Simulation summary

We ran GFN1-xTB (tight binding) on a free-standing 2D crystal of PtSe2 (platinum diselenide) (-0.75% biaxial strain in its plane) (remark: without LO-TO splitting) and found that its highest phonon wavenumber at q = 0 (without LO–TO splitting) is 220 cm^-1.
When cubic PZO [No. 221] is calculated with HSE, the calculated min. direct gap is 3.486 eV.
We ran GGA-PBE on monoclinic WMo6C7 [No. 8] (+1% biaxial strain in the (100) plane) and found that its atomic volume is 10.6 A^3/atom.
We ran SevenNet-l3i5 (machine-learned potential) on NbMo2Se4 [C2/m] (+1% uniaxial strain along [001]) and found that its strain energy is 0.159 meV/atom and its σ_uniaxial (tensile > 0) is 0.232 GPa.